compound	symmetry	functional	mean atomic volume at 300 K from the HSE06 hybrid functional with lattice vibrations included [Å3/atom]	fraction of the positive contribution to thermal expansion canceled by modes with negative Grüneisen parameters at 300 K (HSE06) [%]
Os₃NiLa₂	R3̄m	first-order quasi-harmonic phonons in HSE06 (with r²SCAN's k-mesh correction)	18.63	0.00